Formula & Symmetry & Functional & Result & lab value \\
\hline
Zn2V4O9 & C2/c & r2SCAN+U+rVV10 & calculated density 5.23 g/cm³; formation energy ΔE$_{cp}$ relative to the most competing phases 37 meV/atom & - \\
HfMoO$_4$ & #65 & r2SCAN & calculated density 7.77 g/cm³; energy of cohesion 6.72 eV atom⁻¹ & - \\
Hf$_8$GeTe$_7$Se$_{32}$ & #12 & vdW-DF-cx & calculated density 6.62 g/cm³; formation energy ΔE$_{cp}$ relative to the most competing phases 55 meV/atom & - \\
K$_4$MgF$_6$ & #167 & r2SCAN+rVV10 & calculated density 2.78 g/cm³; formation energy ΔE$_{cp}$ relative to the most competing phases 28 meV/atom; energy of cohesion 4.22 eV atom⁻¹ & - \\
VSi15(CN2)8N16 & P1 & r2SCAN & calculated density 2.30 g/cm³; formation energy ΔE$_{cp}$ relative to the most competing phases 105 meV/atom; energy of cohesion 5.91 eV atom⁻¹ & - \\
NaLiS & #129 & r2SCAN & calculated density 1.97 g/cm³; formation energy ΔE$_{cp}$ relative to the most competing phases -10 meV/atom; energy of cohesion 3.27 eV atom⁻¹ & - \\
A15 Mo3Os & Pm-3n & r2SCAN+rVV10 & calculated density 13.03 g/cm³; formation energy ΔE$_{cp}$ relative to the most competing phases 30 meV/atom; energy of cohesion 6.64 eV atom⁻¹; Fermi-level density of states 0.90 per eV per atom & density 13.1 g/cm³ (approximate) \\
zinc-blende AlN & - & r2SCAN+rVV10 & calculated density 3.27 g/cm³; formation energy ΔE$_{cp}$ relative to the most competing phases 25 meV/atom; energy of cohesion 5.92 eV atom⁻¹ & AlN (2H, P63mc): density 3.26 g/cm³; AlN (P63mc): cohesive energy 5.76 eV per atom (heats of formation) \\
1T-TaS$_2$ & #164 & rev-vdW-DF2 & calculated density 7.08 g/cm³; formation energy ΔE$_{cp}$ relative to the most competing phases 20 meV/atom; Fermi-level density of states 0.50 per eV per atom & density 7.16 g/cm³ (1s, x-ray) \\
Y3Pt4Si4 & Immm & r2SCAN & calculated density 9.91 g/cm³; formation energy ΔE$_{cp}$ relative to the most competing phases 62 meV/atom; energy of cohesion 6.05 eV atom⁻¹; Fermi-level density of states 0.31 per eV per atom & - \\
InAsTe$_3$ & #8 & r2SCAN & calculated density 5.17 g/cm³; formation energy ΔE$_{cp}$ relative to the most competing phases 114 meV/atom; energy of cohesion 2.53 eV atom⁻¹; Fermi-level density of states 0.11 per eV per atom & - \\
Ni2B & I4/mcm & PBEsol & calculated density 8.36 g/cm³; formation energy ΔE$_{cp}$ relative to the most competing phases -25 meV/atom; Fermi-level density of states 0.60 per eV per atom & density 7.9 g/cm³ (CuAl2 type) \\
SrAg$_4$Ga$_2$ & #139 & r2SCAN+rVV10 & calculated density 8.12 g/cm³; formation energy ΔE$_{cp}$ relative to the most competing phases 108 meV/atom; energy of cohesion 3.11 eV atom⁻¹; Fermi-level density of states 0.32 per eV per atom & - \\
K$_3$Cr(O$_2$)$_4$ & #121 & r2SCAN+U & calculated density 2.91 g/cm³; formation energy ΔE$_{cp}$ relative to the most competing phases 172 meV/atom & density 2.89 g/cm³ (tetragonal) \\
Pb$_3$(BO$_3$)$_2$ & #12 & r2SCAN+rVV10 & calculated density 7.55 g/cm³; energy of cohesion 5.46 eV atom⁻¹ & - \\
CsPb$_2$I$_5$ & #140 & r2SCAN+rVV10 & calculated density 6.09 g/cm³; formation energy ΔE$_{cp}$ relative to the most competing phases 7 meV/atom; energy of cohesion 2.80 eV atom⁻¹ & - \\
Cd$_7$Zn$_8$GeSe$_8$S$_8$ & #1 & r2SCAN & calculated density 4.92 g/cm³; formation energy ΔE$_{cp}$ relative to the most competing phases 103 meV/atom; energy of cohesion 2.82 eV atom⁻¹ & - \\
Ba3AlO5 & I4/mcm & r2SCAN & calculated density 5.65 g/cm³; formation energy ΔE$_{cp}$ relative to the most competing phases 53 meV/atom; energy of cohesion 5.49 eV atom⁻¹; Fermi-level density of states 0.51 per eV per atom & - \\
La$_2$Rh$_4$Zn$_3$ & #64 & r2SCAN & calculated density 9.13 g/cm³; formation energy ΔE$_{cp}$ relative to the most competing phases 42 meV/atom; energy of cohesion 4.42 eV atom⁻¹; Fermi-level density of states 0.39 per eV per atom & - \\
Ag$_2$HgSiSe$_4$ & #1 & r2SCAN & calculated density 6.20 g/cm³; energy of cohesion 2.95 eV atom⁻¹ & - \\
FeB-type HfB & #62 & r2SCAN+rVV10 & calculated density 12.26 g/cm³; formation energy ΔE$_{cp}$ relative to the most competing phases 11 meV/atom; energy of cohesion 7.30 eV atom⁻¹; Fermi-level density of states 0.37 per eV per atom & density 12.19 g/cm³ (orthorhombic) \\
PbBi4S7 & C2/m & r2SCAN & calculated density 6.55 g/cm³; energy of cohesion 3.16 eV atom⁻¹ & PbBi4S7 (cannizzarite (bonchevite)): density 6.611 g/cm³ (pycnometer) \\
HfTiN2 & R-3m & r2SCAN+rVV10 & calculated density 10.02 g/cm³; formation energy ΔE$_{cp}$ relative to the most competing phases 41 meV/atom; energy of cohesion 7.27 eV atom⁻¹; Fermi-level density of states 0.39 per eV per atom & - \\
Nb$_3$P & #86 & r2SCAN & calculated density 7.82 g/cm³; formation energy ΔE$_{cp}$ relative to the most competing phases -30 meV/atom; energy of cohesion 6.40 eV atom⁻¹; Fermi-level density of states 0.63 per eV per atom & density 7.875 g/cm³ (X-ray) \\